DFT results

Cl1 H1 K1 Na1 O1 [Pm, #6] by HSE06 → calculated band gap 5.56 eV
Na3CrMo2O6 [C2/m] by vdW-DF-C09 (remark: not the ground state) → calculated band gap 0.20 eV
Ac1 Cu1 O1 Te1 [P4/nmm, #129], (001)-plane biaxial strain: +1% by r2SCAN → calculated band gap 1.42 eV
Pd5 Se2 Sn1 [I4/mmm, #139] by rVV10 → calculated band gap 0.00 eV
h-MgO [P63/mmc], at 2 GPa by r2SCAN → calculated band gap 4.18 eV [experiment: MgO (magnesia, Fm-3m) at ambient pressure: band gap 7.8 eV]
yttrium oxytelluride (Y<sub>2</sub>O<sub>2</sub>Te) [I4/mmm, #139] by HSE06 → calculated band gap 1.66 eV
B2 C1 Te1 [I-42d, #122] by evGW0@r2SCAN → calculated band gap 0.91 eV
Sr2AlNbO6 [Fm-3m], +2% biaxial strain in the (111) plane by HSE06 → calculated band gap 4.42 eV
Hg2 Se1 Te2 Zn1 [Imm2, #44], at 1.5 GPa by HSE06 → calculated band gap 0.44 eV
Ca3SeC3 [P-6m2], -1.5% uniaxial strain along [0001] by mBJ → calculated band gap 2.01 eV
Au1 C1 N1 O1 [Cmcm, #63] by rev-vdW-DF2 → calculated band gap 1.18 eV
Sc2InAlN4 [P2/m], +1.2% uniaxial strain along [100] by GW (G₀W₀@r2SCAN) → calculated band gap 2.58 eV